{"compound": "ZnNiCa₂(001) slab", "space_group": "P2₁/m, #11", "system": "Ca termination above Zn", "method": "r2SCAN", "Δz of surface Ca (positive away from the slab center) [Å]": -0.15}
{"compound": "BaLi₂Si(010) slab", "space_group": "Pmmn, #59", "system": "Li termination above BaSi", "method": "r2SCAN", "E_surf [J/m2]": 0.6}
{"compound": "cubic antiperovskite Ca₃PN", "system": "V(N) center", "method": "r2SCAN with HSE06 band edges", "remark": "further charges may be stable; The perfect crystal gains by a distortion that a defect or a carrier set off in another calculation, so it is probably unstable at 0 K, and these numbers are for the undistorted form", "FWHM at 300 K of the luminescence from hole capture by a centre of charge +1 [eV]": 0.37}
{"compound": "PtNi₅(110) slab", "space_group": "C2/m, #12", "system": "a half layer of Ni termination above Ni, Ni and Pt", "method": "r2SCAN", "isotropic surface stress f (tensile positive) [N/m]": 1.1}
{"compound": "Pt₂TlSe₃", "space_group": "P3̄m1, #164", "system": "O(Se) center", "method": "r2SCAN with HSE06 band edges", "acceptor ionization energy (0/1-) [eV]": 0.92, "(0/1-) defect level below the bottom of the conduction band [eV]": 0.07, "(1-/2-) defect level above the top of the valence band [eV]": 0.94, "(1-/2-) defect level below the bottom of the conduction band [eV]": 0.05}
{"compound": "SrLaInO4", "space_group": "Pca21", "system": "O vacancy, site 4a at 0.03 0.46 0.78", "method": "r2SCAN with HSE06 band edges", "remark": "further charges may be stable", "unpaired-electron count n_unp at a net charge of +2": 0.00, "unpaired-electron count n_unp at a net charge of +1": 1, "unpaired-electron count n_unp at a net charge of 0": 0.00}
{"compound": "C11b Al₂Fe(001) slab", "system": "Al termination above Fe", "method": "r2SCAN", "E_surf [J/m2]": 1.6}
{"compound": "Lu₆Ge₄O₁₇", "space_group": "P2/c, #13", "system": "Luᵢ center", "method": "r2SCAN with HSE06 band edges", "remark": "further charges may be stable", "(3+/1+) defect level above the top of the valence band [eV]": 3.59, "(3+/1+) defect level below the bottom of the conduction band [eV]": 1.78}